WC gives GaAl₅As₆ (space group P2) a computed largest spacing between adjacent energy levels near the Fermi level of 1.428 eV and a computed energy gap between occupied and unoccupied states of 1.428 eV.